DFT results

monoclinic GaIn<sub>2</sub>P<sub>2</sub>Sb in No. 8, (010) face, 4.2 Å thick film by HSE06 hybrid DFT → ionization energy 5.58 eV
MgZn3S4 in Cm, (010) surface, 9.6 Å film by r2SCAN+D3(BJ) → ionization energy 6.44 eV
chalcopyrite SnMgSb<sub>2</sub>, (110) face, 9.2 Å thick film by HISS → ionization energy 5.40 eV
Pt2SSe3, sheet by HISS+SOC → ionization energy 6.41 eV
anticotunnite Li<sub>2</sub>S, (010) face, 9.4 Å thick film by rMGGAC → ionization energy 5.41 eV
monoclinic ordered Ba<sub>0.2</sub>Ca<sub>0.8</sub>Te in No. 12, (110) face, 8.6 Å thick film by HSE12s → ionization energy 5.15 eV
orthorhombic ordered CdS<sub>0.2</sub>Te<sub>0.8</sub> in No. 44, (100) face, 4.5 Å thick film by r2SCAN meta-GGA → ionization energy 5.75 eV
rhombohedral ordered Mg<sub>0.5</sub>Cd<sub>0.5</sub>Se<sub>0.75</sub>Te<sub>0.25</sub> in No. 160, (11-20) face, 6.5 Å thick film by HSE06 hybrid DFT → ionization energy 6.08 eV
tetragonal Cs<sub>2</sub>N<sub>3</sub>Br in No. 127, (100) face, 12.5 Å thick film by LAK → ionization energy 5.22 eV
SrO4Cl2 in Ccce, sheet, 1 layer by r2SCAN+rVV10 → ionization energy 4.93 eV
Bi3SeS3 in P21/m, (010) surface, 7.7 Å film by HSE06 hybrid DFT → ionization energy 4.82 eV
Ti2N2O in Cmc21, (010) surface, 12.0 Å film by DFT-LDA → ionization energy 5.02 eV
Cd2ZnS2Te in P3m1, (11-20) surface, 8.3 Å film by HSE03+SOC → ionization energy 5.71 eV
monoclinic AlGa<sub>2</sub>P<sub>3</sub> in No. 5, (100) face, 17.3 Å thick film by DFT (PBEsol) → ionization energy 5.42 eV
ordered MoSe<sub>1.5</sub>Te<sub>0.5</sub>, sulfur incorporated on the selenium sublattice (site 2 of 3) in a sheet, substituted fraction x = 1/18 by HSEsol (remark: doubtful) → ionization energy 5.90 eV
trigonal ordered Mg<sub>0.5</sub>Cd<sub>0.25</sub>Hg<sub>0.25</sub>Se in No. 156, (11-20) face, 6.4 Å thick film by HSEsol → ionization energy 6.37 eV
orthorhombic Zn<sub>2</sub>HgSSe<sub>2</sub> in No. 44, (010) face, 6.1 Å thick film by HSE06 hybrid DFT → ionization energy 5.92 eV
rhombohedral Sn<sub>2</sub>Pb<sub>3</sub>Se<sub>2</sub>Te<sub>3</sub> in No. 160, (11-20) face, 8.8 Å thick film by HSEsol → ionization energy 4.84 eV
monoclinic CaSe<sub>2</sub>O<sub>5</sub> in No. 15, (001) face, 13.4 Å thick film by r2SCAN+D3(BJ) → ionization energy 6.76 eV
Rb2AuCuTe2 in C2/m, (100) surface, 8.0 Å film by DFT (PBEsol) → ionization energy 3.51 eV
tetragonal GaAg<sub>2</sub>BS<sub>4</sub> in No. 82, (100) face, 5.5 Å thick film by DFT (PBEsol) → ionization energy 5.43 eV
orthorhombic Bi<sub>2</sub>Co<sub>2</sub>TaSc in No. 31, (100) face, 6.4 Å thick film by HISS+SOC → ionization energy 4.24 eV
Ba2MgSeO6 in Fm-3m, (110) surface, 8.4 Å film by DFT (PBEsol) → ionization energy 5.52 eV
monoclinic Sn<sub>3</sub>TiS<sub>8</sub> in No. 10, 2D slab, 2L by rev-vdW-DF2 → ionization energy 6.60 eV
rhombohedral CoCuS<sub>2</sub> in No. 166, (11-20) face, 8.3 Å thick film by r2SCAN meta-GGA → ionization energy 5.53 eV
tetragonal SrRbSb in No. 129, (100) face, 8.4 Å thick film by TM → ionization energy 3.27 eV
vacancy-ordered double perovskite Cs2HfBr6 in Fm-3m, (111) surface, 6.2 Å film by DFT-LDA → ionization energy 6.52 eV
monoclinic RhTiCoSe<sub>4</sub> in No. 8, (010) face, 3.5 Å thick film by HSE06 hybrid DFT → ionization energy 5.88 eV
SiAs, neutral vacant silicon site (site 3 of 3) in a sheet, calculated in a cell of 36 atoms by HISS+SOC → ionization energy 5.60 eV
SnPt2S2Se4 in C2/m, sheet, 2 layers by r2SCAN+D3(BJ) → ionization energy 5.91 eV
monoclinic CrAgP<sub>2</sub>S<sub>6</sub> in No. 13, 2D slab, 2L by HSE03 (remark: not the ground state) → ionization energy 6.54 eV
rhombohedral GaAcF<sub>6</sub> in No. 166, (11-20) face, 3.6 Å thick film by HISS → ionization energy 11.26 eV